Computed values

According to DFT (r2SCAN), K4OsO5 (space group C2) has a maximum local magnetic moment of 0.74 μ_B and a saturation magnetic polarisation J_s of 0.00 T.
According to DFT (r2SCAN), orthorhombic HfAg₂F₇ (space group Cmcm, #63) has a magnetic moment per atom of 0.00 μB/atom.